DFT results

* ScAlN2 (P4/nmm), (110) surface, 10.8 Å film: optB88-vdW (remark: doubtful: it includes the strain energy of another functional's geometry) surface energy per unit area 1.20 J/m^2
* Fe5Si (10-10) (P-3m1), 10.2 Å film: PBEsol work function Φ 4.36 eV